Calculated properties

formula & symmetry & system & method & remark & result \\
\hline
(2×1)-reconstructed Ge(100) surface with each dimer atom capped by a single H & - & etch step (*Ge)GeH3 + *Ge-H → *Ge + *Ge + GeH4(g) (GeH4 leaving, with a neighbour's H; once the site has reacted with 2 H2), 1.28 nm² surface cell & RPBE//r²SCAN+rVV10 & r2SCAN+rVV10 missed its lab check on desorption; may include the relief of strain in an etched pit & reaction energy to separated products 0.23 eV; desorption energy of the gas-phase product -0.18 eV \\
HfB2 & P6/mmm & AlB2-type structure, in shear on (0001) along [1-100], other stresses relaxed & DFT-PBEsol & - & true (Cauchy) shear stress when sheared by 1.4% 3.87 GPa; true (Cauchy) shear stress when sheared by 3.5% 9.61 GPa; true (Cauchy) shear stress when sheared by 7% 18.7 GPa; true (Cauchy) shear stress when sheared by 10.5% 26.9 GPa; true (Cauchy) shear stress when sheared by 14% 33.8 GPa; true (Cauchy) shear stress when sheared by 17.5% 39.1 GPa \\